Compound; Space group; System; Functional; Remark; Defect formation energy at mid-gap [eV]
ZnP2S6; C2/c, no. 15; arsenic dopant on a sulfur site, 8f site at (0.15, 0.44, 0.58), most favorable growth conditions for the defect; r2SCAN with HSE06 band edges; -; 1.84
rocksalt magnesium sulfide; -; aluminum dopant on a magnesium site, Δμ at the growth limit of lowest defect ΔH_f; r2SCAN with HSE06 band edges; further charges may be stable; 0.07
zincblende Ge0.5Si0.5; -; hydrogen dopant on a germanium site, Δμ at the growth limit of lowest defect ΔH_f; r2SCAN with HSE06 band edges; -; 3.79
Sr6ScAl(BO3)6; R-3, no. 148; vacancy on the oxygen sublattice, 18f site at (0.01, 0.26, 0.19), most favorable growth conditions for the defect; r2SCAN with HSE06 band edges; -; 1.38
stannite copper zinc germanium selenide; -; vacancy on the zinc sublattice, Δμ at the growth limit of lowest defect ΔH_f; r2SCAN with HSE06 band edges; further charges may be stable; 0.88
Ag4HgGe2S7; Cc; Ge on Hg's site, in the growth that favours it most; r2SCAN with HSE06 band edges; further charges may be stable; 0.52
ordered ZnSe0.5S0.5; P3m1, no. 156; vacancy on the selenium sublattice, Δμ at the growth limit of lowest defect ΔH_f; r2SCAN with HSE06 band edges; -; 1.75
Ag2O3; Fdd2; interstitial H, in equilibrium with the phases into which the crystal would decompose; r2SCAN with HSE06 band edges; -; -0.34
M-type terbium tantalate; -; cobalt dopant on a tantalum site, Δμ at the growth limit of lowest defect ΔH_f; r2SCAN with HSE06 band edges; -; 0.67
Cs3ZnH5; I4/mcm, no. 140; vacancy on the zinc sublattice, in equilibrium with the host's decomposition products; r2SCAN with HSE06 band edges; further charges may be stable; 1.76
zincblende gallium arsenide; F-43m, no. 216; magnesium dopant on a gallium site, Δμ at the growth limit of lowest defect ΔH_f; r2SCAN with HSE06 band edges; -; 0.39
Al2TeSe2; I4_1md, no. 109; native selenium interstitial, Δμ at the growth limit of lowest defect ΔH_f; r2SCAN+rVV10 with HSE06 band edges; -; 1.15
CaSeO4; I41/a; C on O's site, in equilibrium with the phases into which the crystal would decompose; r2SCAN with HSE06 band edges; -; 5.24
CZTS; Pmn2_1, no. 31; fluorine dopant on a sulfur site, 2a site (0, 0.32, 0.87), most favorable growth conditions for the defect; r2SCAN with HSE06 band edges; further charges may be stable; 1.23
MgAl2SiN4; I-42m, no. 121; beryllium dopant on an aluminum site, Δμ at the growth limit of lowest defect ΔH_f; r2SCAN with HSE06 band edges; further charges may be stable; 1.58
cristobalite-like germanium diselenide; I-42d, no. 122; vanadium dopant on a germanium site, Δμ at the growth limit of lowest defect ΔH_f; r2SCAN+rVV10 with HSE06 band edges; -; 0.87
Bi3(TeO6)(BO3); P6_3, no. 173; silicon dopant on a boron site, Δμ at the growth limit of lowest defect ΔH_f; r2SCAN with HSE06 band edges; -; 2.76
chalcopyrite silver gallium selenide; -; strontium dopant on a silver site, Δμ at the growth limit of lowest defect ΔH_f; r2SCAN with HSE06 band edges; further charges may be stable; 1.16
K3Ag3As2; R-3m, no. 166; vacancy on the silver sublattice, Δμ at the growth limit of lowest defect ΔH_f; r2SCAN+rVV10 with HSE06 band edges; -; 1.12
Na4MgTeO6; C2, no. 5; vacancy on the sodium sublattice, 2a site (0, 0, 0), most favorable growth conditions for the defect; r2SCAN with HSE06 band edges; further charges may be stable; 0.90
CsTmZnTe3; Cmcm, no. 63; thulium on the zinc site, Δμ at the growth limit of lowest defect ΔH_f; r2SCAN+rVV10 with HSE06 band edges; further charges may be stable; 1.22
wurtz-stannite Ag2CdGeS4; -; lithium dopant on a cadmium site, Δμ at the growth limit of lowest defect ΔH_f; r2SCAN with HSE06 band edges; -; -0.01
CaSi(BO3)2; R-3, no. 148; beryllium dopant on a boron site, Δμ at the growth limit of lowest defect ΔH_f; r2SCAN with HSE06 band edges; further charges may be stable; 0.36
Ba3Al(BO3)3; R-3, no. 148; silicon dopant on an aluminum site, 3b (0 0 0.5), allowed μ_i giving the lowest defect E_form; r2SCAN with HSE06 band edges; -; 1.02
Ba2LaAg5S6; C2/m, no. 12; europium dopant on a lanthanum site, Δμ at the growth limit of lowest defect ΔH_f; r2SCAN with HSE06 band edges; -; -0.14
Bi2Si2O7; C2/m, no. 12; arsenic dopant on a silicon site, Δμ at the growth limit of lowest defect ΔH_f; r2SCAN with HSE06 band edges; -; 0.22
ordered Mg0.25Hg0.25Cd0.5Se; I-42m, no. 121; aluminum dopant on a magnesium site, Δμ at the growth limit of lowest defect ΔH_f; r2SCAN+rVV10 with HSE06 band edges; -; -0.35
Cu2TiSe3; C2/m, no. 12; titanium on the copper site, 4i site at (0.04, 0, 0.16), under the growth conditions most favorable for the defect; r2SCAN with HSE06 band edges; further charges may be stable; 1.04
NdMoO4Br; P-1, no. 2; vacancy on the oxygen sublattice, 2i site at (0.18, 0.51, 0.46), under the growth conditions most favorable for the defect; r2SCAN with HSE06 band edges; -; 1.84
scheelite-type barium molybdate; I4_1/a, no. 88; native oxygen interstitial, Δμ at the growth limit of lowest defect ΔH_f; r2SCAN with HSE06 band edges; -; 2.29
delafossite AgRhO2; -; vacancy on the silver sublattice, Δμ at the growth limit of lowest defect ΔH_f; r2SCAN with HSE06 band edges; further charges may be stable; 0.80
Bi2ZnZrO6; R3, no. 146; vacancy on the zirconium sublattice, Δμ at the growth limit of lowest defect ΔH_f; r2SCAN with HSE06 band edges; further charges may be stable; 0.32